Calculated properties

| crystal | functional | remark | result |
|---|---|---|---|
| protonolysis reaction NbCl5 + CH3CH(CH3)OH → Nb(CH3CH(CH3)O)Cl4 + HCl in the gas phase | r²SCAN-D4//ωB97X-D3(BJ) | the same calculation in ωB97M-V missed its lab check on transition metals' reaction enthalpies | H(products) − H(reactants) at 298 K -40.5 kJ mol⁻¹ |
| gas-phase formation of BCl2SiCl3 and SiCl4 from BCl3 and Si2Cl6 by silylation | ωB97M-V//ωB97X-D3(BJ) | not checked against measurements | H(products) − H(reactants) at 298 K -4.6 kJ mol⁻¹; reaction Gibbs free energy (T = 100 °C, p = 1 bar) -8.7 kJ mol⁻¹; reaction Gibbs free energy (T = 200 °C, p = 1 bar) -10.2 kJ mol⁻¹; reaction Gibbs free energy (T = 300 °C, p = 1 bar) -11.7 kJ mol⁻¹; reaction Gibbs free energy (T = 400 °C, p = 1 bar) -13.2 kJ mol⁻¹ |